Computed values

crystal  symmetry  case  theory  result  experiment
Nb5Te4  No. 87  substitutional phosphorus on the tellurium site, 1 in 12  HSE06  density of states within about 0.4 eV of the Fermi energy 0.428 states/eV per atom  -
SrPdSi3  I4mm  Sn substituting for Si (5-fold site), 1 in 27  PBEsol  density of states within about 0.4 eV of the Fermi energy 0.329 states/eV per atom  -
MnCo2Ge  Fm-3m  -  WC  density of states within about 0.4 eV of the Fermi energy 0.410 states/eV per atom; spin polarisation of the electronic states near the Fermi level 63.82 %; largest atomic spin magnetic moment 2.939 Bohr magnetons  ordered moment 3.61 μB (for Mn, spin moment, neutron scattering)
KBa3Nb4O12  No. 123  neutral vacancy on the barium sublattice (site 3 of 3), 40-atom cell  HSE06  density of states within about 0.4 eV of the Fermi energy 0.168 states/eV per atom  -